Task: estimate the DFT (PBEsol) result for Sn2GeSiO8 (space group I-4).
Answer: average electron effective mass 0.21 m0

Q: What does DFT (PBE) give for NaBiTi2O6 (space group I-42m) (remark: doubtful)?
A: The average electron effective mass is 0.84 m0.

Task: estimate the DFT (PBE) result for Rb2Au2I3Cl3 (space group Fmm2).
Answer: average electron effective mass 0.19 m0

Q: What does PBE+D3(BJ) give for WSTe (space group Cm) (-2.4% uniaxial strain along [100]) (remark: doubtful)?
A: The average electron effective mass is 0.53 m0.

Task: estimate the DFT-LDA result for ScYAl2O6 (space group P-3m1) (at 10 GPa) (remark: doubtful).
Answer: average electron effective mass 1.08 m0

Task: estimate the DFT (PBEsol) result for orthorhombic Sn3GeO8 (space group Immm) (biaxially strained by +0.5% in the (100) plane).
Answer: average electron effective mass 0.18 m0

Task: estimate the DFT (PBE) result for Ta3NbO10 (space group Pmm2).
Answer: average electron effective mass 0.59 m0

Task: estimate the PBE+D3(BJ) result for orthorhombic AlGaP2 (space group Pmc21) (-1.2% axial strain in the [001] direction).
Answer: average electron effective mass 0.31 m0

Q: What does DFT (PBEsol) give for orthorhombic Cu2CsCl3 (space group Cmcm)?
A: The average electron effective mass is 0.40 m0.

Task: estimate the revPBE result for tetragonal PbCsCl2Br (space group P4/mmm) (-1% axial strain in the [100] direction).
Answer: average electron effective mass 0.22 m0

Q: What does DFT (PBEsol) give for orthorhombic CdMg2O3 (space group Immm) (biaxially strained by +3% in the (001) plane)?
A: The average electron effective mass is 0.24 m0.

Task: estimate the r²SCAN+rVV10 result for Tl2Y2S3O (space group Pm) (+2% biaxial strain in the (001) plane, other dimensions held).
Answer: average electron effective mass 0.66 m0

Q: What does rev-vdW-DF2 give for monoclinic Ge4SSe3 (space group Pm) (+3.6% equibiaxial strain in (001), other strain components zero)?
A: The average electron effective mass is 0.27 m0.

Q: What does DFT (PBE) give for orthorhombic TiZrPb2O6 (space group Pmm2) ([100]–[001] shear strain: +1.12%) (remark: doubtful)?
A: The average electron effective mass is 1.24 m0.

Task: estimate the PBE+D3 result for tetragonal SnMg2SiN4 (space group I-4) (biaxially strained by +1% in the (001) plane).
Answer: average electron effective mass 0.26 m0

Task: estimate the DFT-LDA result for rhombohedral Al2SeS (space group R3m).
Answer: average electron effective mass 0.44 m0

Q: What does r2SCAN meta-GGA give for GeSi2 (space group P3m1) (+2% uniaxial strain along [0001], other dimensions held)?
A: The average electron effective mass is 0.28 m0.

Task: estimate the DFT (PBEsol) result for orthorhombic SrGe6N8 (space group Imm2).
Answer: average electron effective mass 0.89 m0

Q: What does DFT (PBEsol) give for rhombohedral HfAl2PbO6 (space group R32)?
A: The average electron effective mass is 1.02 m0.

Q: What does DFT (PBEsol) give for orthorhombic Ge2ZrTiO6 (space group Pmm2)?
A: The average electron effective mass is 0.44 m0.

Task: estimate the r²SCAN+rVV10 result for tetragonal Sn3Pb2BaO9 (space group P4/mmm) (+4.5% [110] uniaxial strain, lateral dimensions fixed).
Answer: average electron effective mass 0.23 m0

Q: What does DFT (PBEsol) give for defect chalcopyrite Ga2CdTe4 (remark: doubtful)?
A: The average electron effective mass is 0.11 m0.

Task: estimate the r2SCAN meta-GGA result for Sc4InN5 (space group R-3m) (-0.75% uniaxial strain along [11-20]) (remark: doubtful).
Answer: average electron effective mass 0.41 m0

Task: estimate the WC result for trigonal InBN2 (space group P3m1).
Answer: average electron effective mass 0.18 m0

Q: What does vdW-DF-cx give for CrCoO3 (space group R3c) (remark: not the ground state; doubtful: the gap is so narrow that the bands may be inverted)?
A: The average electron effective mass is 3.64 m0.

Task: estimate the DFT (PBE) result for trigonal ZrCs2F6 (space group P-3m1) (remark: doubtful).
Answer: average electron effective mass 3.26 m0

Task: estimate the DFT-LDA result for monoclinic NbVO5 (space group Pm) (remark: doubtful).
Answer: average electron effective mass 0.97 m0

Q: What does DFT-LDA give for SnGeO4 (space group Pmn21) (+1.5% uniaxial strain along [100])?
A: The average electron effective mass is 0.20 m0.

Q: What does DFT-LDA give for monoclinic Al2TeSe (space group Cm) (remark: doubtful)?
A: The average electron effective mass is 0.37 m0.

Task: estimate the DFT (PBEsol) result for monoclinic SnHfS2Se2 (space group C2).
Answer: average electron effective mass 0.60 m0

Task: estimate the DFT (PBEsol) result for monoclinic PbSi7C8 (space group Pm).
Answer: average electron effective mass 0.27 m0

Q: What does DFT (PBE) give for cubic TiHfSn2O6 (space group Fm-3m) (in the unit cell of Pb2HfTiO6)?
A: The average electron effective mass is 0.25 m0.